First-principles data

When YAu (Pnma) is calculated with DFT-r2SCAN, the real part of the dielectric constant at a wavelength of 633 nm is -5.4 and the ε2 at 633 nm is 13.
When AuIn2Te4 (P3m1) is calculated with r2SCAN+rVV10, the real part of the dielectric constant at a wavelength of 633 nm is 9.1 and the ε2 at 633 nm is 8.4.
We ran DFT-r2SCAN on Sc4GeSbSe2 (P2/m) and found that its real part of the dielectric constant at a wavelength of 633 nm is 6.0 and its ε2 at 633 nm is 14.
When ordered LaIn0.8Ga0.2 (P4/mmm) is calculated with DFT-r2SCAN, the real part of the dielectric constant at a wavelength of 633 nm is -2.3 and the ε2 at 633 nm is 22.
We ran DFT-r2SCAN on Ca2Ir2ZnGe3 (Cm) and found that its real part of the dielectric constant at a wavelength of 633 nm is -4.5 and its ε2 at 633 nm is 14.
We ran DFT-r2SCAN on Ca2RhGa3 (R-3m) and found that its real part of the dielectric constant at a wavelength of 633 nm is -6.9 and its ε2 at 633 nm is 12.
We ran DFT-r2SCAN on MoRh2Pt (Amm2) and found that its real part of the dielectric constant at a wavelength of 633 nm is 6.7 and its ε2 at 633 nm is 49.
When Zr2ZnP (Amm2) is calculated with DFT-r2SCAN, the real part of the dielectric constant at a wavelength of 633 nm is 1.8 and the ε2 at 633 nm is 16.
When V4WMo4 (I4/mmm) is calculated with DFT-r2SCAN, the real part of the dielectric constant at a wavelength of 633 nm is -1.7 and the ε2 at 633 nm is 28.
When MoNiP8 (P-31c) is calculated with DFT-r2SCAN, the real part of the dielectric constant at a wavelength of 633 nm is 9.8 and the ε2 at 633 nm is 23.
When Sr4RhAg2 (C2/m) is calculated with DFT-r2SCAN, the real part of the dielectric constant at a wavelength of 633 nm is -6.2 and the ε2 at 633 nm is 10.
We ran DFT-r2SCAN on NbNiB3 (Cmcm) and found that its real part of the dielectric constant at a wavelength of 633 nm is 4.5 and its ε2 at 633 nm is 24.